Simulation summary

Compound; Space group; System; Functional; Remark; Result
rutile GeO2; P42/mnm; Tc on Ge's site, charge 0, spin 3/2, about D2h symmetry, nucleus: Ge with 6 O at 1.86 to 1.91 Å, 3.46 Å from the atom with the most spin, mean of 4 alike; r2SCAN on HSE06 geometries; -; "germanium-73 quadrupole coupling constant (QCC) 19.0 MHz; local spin population from Voronoi analysis 0.004 electrons"
w-AlN; -; Ge atom occupying an Al lattice site complexed with a Ti atom occupying an Al lattice site, charge -1, spin 1/2, about Cs symmetry, nucleus: Ge with 3 N at 1.96 to 1.98 Å and 1 Ti at 2.62 Å, part of the defect, 2.62 Å from the atom with the most spin; HSE; -; "germanium-73 quadrupole coupling constant (QCC) 68.5 MHz; asymmetry parameter of the electric-field-gradient (EFG) tensor 0.19; local spin population from Voronoi analysis 0.027 electrons; spin-up minus spin-down s occupation in the atom's PAW sphere -0.013 electrons; p-projected spin magnetization within the atom's PAW sphere 0.003 electrons; N_d↑ − N_d↓ in the atom's PAW sphere 0.006 electrons"
monoclinic ZrO2; P21/c; Ge on Zr's site next to Ta on Zr's site, charge 0, spin 1/2, about C1 symmetry, nucleus: Ge with 3 O at 1.84 to 1.86 Å, part of the defect and with the most spin; r2SCAN on HSE06 geometries; this charge is never the stable one; "germanium-73 quadrupole coupling constant (QCC) 31.2 MHz; local spin population from Voronoi analysis 0.474 electrons"